First-principles data

formula, symmetry, method, sunlight absorbed by an opaque piece [%], daylight through a 10 nm film [%], width of hyperbolic range [eV], mean interband ε2 from 800 to 2500 nm
LiSr2Si3, Fddd, r²SCAN, 61, 38, 0.00, 12
FeRuS2, P-4m2, r2SCAN+rVV10, 53, 26, 0.00, 25
ClHIPa, "R3m, #160", r2SCAN+rVV10, 76, 91, 0.17, 8.6
ZnP, P-1, r²SCAN, 64, 41, 0.00, 2.8
La₂NNiP, "P2₁/m, #11", r²SCAN, 60, 37, 0.00, 13
intermetallic Sc₈RhGa₃, "P6₃mc, #186", r²SCAN, 45, 25, 0.00, 38
telluronevskite (Bi₃Se₂Te), -, r2SCAN+rVV10, 45, 11, 0.00, 18
NiZrSnSe3, Cmcm, r2SCAN+rVV10, 56, 29, 0.00, 5.7